First-principles data

[r²SCAN] Ni at the Ir(111)/TiN(111) coincidence interface with N-terminated TiN, 1.02 nm² of interface per solute atom, surface cell ratio 16:13, relative rotation 13.9°, residual TiN strain 0.8% / 0.8% (remark: not checked against measurements; an idealized interface, with no sites tried inside the TiN): free-surface segregation energy, solute on the TiN fracture surface, referenced to a substitutional site in bulk iridium (negative if bound) = -0.10 eV